C-site Se (Se_C) in 3C-SiC [No. 216] (charge +1, 1 unpaired electron, no free-carrier scattering) was studied in PBEsol (partly with r2SCAN force constants) + T-matrix and Boltzmann transport (remark: the same calculation in r2SCAN missed its lab check on dopants that give free carriers; the defect's scattering is probably a little low; leaves out scattering by the defect's spin or reorientation; may not be converged in the phonon mesh), where its phonon thermal conductivity at 300 K and a defect density of 1 × 10¹⁷ cm⁻³ equals 479 W/(m·K), its κph (T = 300 K, n_def = 1 × 10¹⁸ cm⁻³) equals 455 W/(m·K), its lattice thermal conductivity κl (300 K, 1e19 defects/cm³) equals 361 W/(m·K) and its κL at 300 K with 1 × 10²⁰ defects/cm³ equals 197 W/(m·K).